First-principles data

Formula; Case; Method; Remark; Log10 of the reaction probability per collision from the gas (300 °C, if the layer doesn't block it)
the reaction Mo(N(CH3)2)4* → Mo(N(CH3)2)3* + N(CH3)2* on Mo(110) precovered with 11.4 O per nm²; 1.75 nm² cell; harmonic transition-state theory on r²SCAN+rVV10//rev-vdW-DF2; "the same calculation in rev-vdW-DF2 missed its lab check on clean surfaces' barriers; the layer has a lower arrangement that the search missed; the saddle has no imaginary mode on a rigid slab; the layer rearranges into a higher form than its reference, and a lower one may exist; getting through the layer probably has a higher barrier; may be too fast, as any rise to the separated fragments isn't counted"; 0.0